{"formula": "VSbO₄Se", "sg": "P1, No. 1", "xc": "r²SCAN+U+rVV10", "net spin moment [μ_B/atom]": 0.00}
{"formula": "CuMn3O4", "sg": "Cmmm", "xc": "r²SCAN+U", "remark": "the magnetic order is undecided", "net spin moment [μ_B/atom]": 0.00}
{"formula": "Ca₃RuInP₄", "sg": "Cc, No. 9", "xc": "r²SCAN", "net spin moment [μ_B/atom]": 0.00}
{"formula": "ordered Hg₀.₄Zn₀.₆Te", "sg": "P4̄m2, No. 115", "xc": "r²SCAN+rVV10", "net spin moment [μ_B/atom]": 0.00}
{"formula": "W₂Be₂C₃", "sg": "R3̄m, No. 166", "xc": "r²SCAN", "net spin moment [μ_B/atom]": 0.00}
{"formula": "rock-salt scandium monoxide", "xc": "r²SCAN", "net spin moment [μ_B/atom]": 0.00}
{"formula": "bismuth(III) oxide", "sg": "P2₁/m, No. 11", "xc": "r²SCAN", "net spin moment [μ_B/atom]": 0.00}
{"formula": "La₅Ni₂As", "sg": "P2₁2₁2₁, No. 19", "xc": "r²SCAN", "net spin moment [μ_B/atom]": 0.00}
{"formula": "Cu₂ZnMn₃O₈", "sg": "P4₃32, No. 212", "xc": "r²SCAN+rVV10", "net spin moment [μ_B/atom]": 0.64}
{"formula": "CoSnF7", "sg": "P-1", "xc": "r²SCAN+U+rVV10", "net spin moment [μ_B/atom]": 0.00}
{"formula": "Sr₂Mg₃S₅", "sg": "R3̄m, No. 166", "xc": "r²SCAN", "net spin moment [μ_B/atom]": 0.00}
{"formula": "Ca3ScAlSb4", "sg": "C2/m", "xc": "r²SCAN", "net spin moment [μ_B/atom]": 0.00}
{"formula": "Ba3PdSe4", "sg": "Pmmm", "xc": "r²SCAN+rVV10", "net spin moment [μ_B/atom]": 0.00}
{"formula": "In₂SbTe₅", "sg": "P3̄m1, No. 164", "xc": "r²SCAN+rVV10", "net spin moment [μ_B/atom]": 0.00}
{"formula": "RuSiO₄", "sg": "P2₁, No. 4", "xc": "r²SCAN", "net spin moment [μ_B/atom]": 0.00}
{"formula": "ScMgNi₅", "sg": "P1, No. 1", "xc": "r²SCAN", "remark": "the magnetic order is undecided", "net spin moment [μ_B/atom]": 0.15}
{"formula": "ditungsten pentoxide", "sg": "P3̄m1, No. 164", "xc": "r²SCAN+U", "net spin moment [μ_B/atom]": 0.00}
{"formula": "FeGa₂Al", "sg": "Cmcm, No. 63", "xc": "r²SCAN", "net spin moment [μ_B/atom]": 0.25}
{"formula": "Al₂GeTe", "sg": "I4̄2d, No. 122", "xc": "r²SCAN+rVV10", "net spin moment [μ_B/atom]": 0.00}
{"formula": "Ru₆Si", "sg": "P2₁/m, No. 11", "xc": "r²SCAN", "net spin moment [μ_B/atom]": 0.00}
{"formula": "MnPtO₄", "sg": "Fdd2, No. 43", "xc": "BEEF-vdW", "net spin moment [μ_B/atom]": 0.00}
{"formula": "CaMn₂GeN₄", "sg": "P3₁21, No. 152", "xc": "r²SCAN", "net spin moment [μ_B/atom]": 0.00}
{"formula": "Zr₂AgSi", "sg": "P1̄, No. 2", "xc": "r²SCAN", "net spin moment [μ_B/atom]": 0.00}
{"formula": "Mn2Au2Te", "sg": "P4/nmm", "xc": "r²SCAN+rVV10", "net spin moment [μ_B/atom]": 0.00}
{"formula": "Ti₃CrO", "sg": "Pm3̄m, No. 221", "xc": "r²SCAN", "net spin moment [μ_B/atom]": 0.44}
{"formula": "Y₂CoVN₄", "sg": "P2₁/m, No. 11", "xc": "r²SCAN", "net spin moment [μ_B/atom]": 0.00}
{"formula": "YMo2N5", "sg": "Pbam", "xc": "r²SCAN", "net spin moment [μ_B/atom]": 0.00}
{"formula": "BiTi₂O₆", "sg": "P2₁2₁2, No. 18", "xc": "r²SCAN+rVV10", "net spin moment [μ_B/atom]": 0.00}
{"formula": "YFeInGaN₄", "sg": "Pca2₁, No. 29", "xc": "r²SCAN", "net spin moment [μ_B/atom]": 0.00}
{"formula": "LiCuMg₃Ni₃O₈", "sg": "R3̄m, No. 166", "xc": "r²SCAN+U", "net spin moment [μ_B/atom]": 0.50}
{"formula": "MnAlSi2", "sg": "Cmcm", "xc": "r²SCAN", "remark": "the magnetic order is undecided", "net spin moment [μ_B/atom]": 0.56}
{"formula": "CuMoTe2S6", "sg": "Pm", "xc": "r²SCAN+rVV10", "net spin moment [μ_B/atom]": 0.00}